Computed values

## GaNaTe2 (No. 122)
HSE06 hybrid DFT results
formation energy: -0.7 eV/atom

## GaCd2LiS4 (No. 121)
GGA-PBEsol results
formation energy: -0.8 eV/atom

## Zn2Ni2WTi (No. 164)
r2SCAN meta-GGA results
formation energy: -0.1 eV/atom

## GaIn2As3 (No. 156)
r2SCAN meta-GGA results
formation energy: -0.4 eV/atom

## Au4S4I3Br (No. 1)
rVV10 results
remark: doubtful: it relaxed to a cell whose proportions differ from the given one's by over 8%
formation energy: -0.2 eV/atom

## Rh4Ti3HfAs4 (No. 215)
GGA-PBEsol results
formation energy: -0.9 eV/atom

## Pd7Ir (No. 225)
HSE06 hybrid DFT results
remark: doubtful: it includes the strain energy of another functional's geometry
formation energy: 0.1 eV/atom

## aluminum orthotantalate (No. 13)
r2SCAN meta-GGA results
formation energy: -3.2 eV/atom